## NiAuSnSb, film with its surfaces parallel to the (11-20) planes, about 10 Å thick (on the ordered crystal's own axes)
PBEsol results
DOS within ~0.2 eV of E_F: 0.535 states/eV per atom

## SrMg2YAu4 (R-3m), neutral Au_Mg defect, 32-atom cell
r2SCAN results
mean radial displacement of the defect's first coordination shell (positive outward): 0.078 Å

## ordered Hf2Sn0.5Ge0.5 (P4/mcc), neutral H_i defect, 24-atom cell
r2SCAN results
DOS within ~0.4 eV of E_F: 0.382 states/eV per atom

## cadmium tin phosphide chalcopyrite, Mo_Cd defect, 1 in 8
r2SCAN results
ΔE_sub: 1.54 eV

## MgHgZn2Te2Se2 (C2)
HSE06 results
V/N: 28.3 Å³ per atom

## Y3PtAl3Ge2 (P-62m), (10-10) surface, 18.0 Å film
r2SCAN+D3(BJ)+SOC results
surface energy γ: 1.30 J m-2

## SrPt2Si (11-20) (P6222), 10.3 Å film
r2SCAN results
surface energy γ: 1.37 J m-2

## PdSn2 (Fm-3m), neutral Pd_Sn defect, 24-atom cell, Sn-rich
LDA results
remark: doubtful: it includes the strain energy of another functional's geometry
ΔE_f: 1.78 eV

## MgZnSiGeP4 (I-4)
PBEsol results
polycrystalline transverse sound velocity: 3.514 km/s
Θ_D (elastic): 427.8 K

## Hf2ZrTaSi2 (110) (Fmm2), 6.7 Å film
r2SCAN results
average distance from each atom to its closest neighbor: 2.677 Å
height difference between the highest and lowest nuclei in the film: 5.465 Å
minimum interatomic distance: 2.569 Å

## VSn3S3Se5 (Pm), nanosheet, 1 layer
optPBE-vdW results
remark: doubtful: it includes the strain energy of another functional's geometry
formation enthalpy: -0.38 eV per atom

## Cs2MoOCl5 (I4mm)
MACE-MPA-0 (machine-learned potential) results
C44: 3.45 GPa
Poisson's ratio from the Hill-averaged bulk and shear moduli: 0.330
longitudinal sound velocity v_l (polycrystalline): 1.925 km/s
polycrystalline transverse sound velocity: 0.969 km/s
Θ_D (elastic): 102.6 K

## TaCo8 (101) (I4/mmm), 9.6 Å film
r2SCAN+rVV10 results
DOS within ~0.2 eV of E_F: 0.787 states/eV per atom
spin polarization P close to the Fermi level: -66.20 %
maximum local spin moment: 1.972 μ_B

## cubic SrTiO3 (Pm-3m), Mg substituting for Ti, 1 in 7
r2SCAN results
lattice parameter a: 3.930 Å
average nearest-neighbor distance at the 6-coordinate dopant site: 2.030 Å
volumetric strain based on volume per atom: 1.310 %

## nickel germanide (NiGe) (P4/nmm), (001)-oriented surface, 9.6 Å film
r2SCAN+rVV10 results
surface energy γ: 1.62 J m-2

## Na6CdGe2 (C2/m)
MS-B86bl results
DOS within ~0.4 eV of E_F: 0.161 states/eV per atom